Formula	Space group	Method	Mass density [g/cc]	Energy relative to competing phases [meV atom⁻¹]	Cohesive energy per atom [eV per atom]
trigonal OsTlO$_{3}$	P$\bar{3}$1c, No. 163	r2SCAN	8.51	23	4.79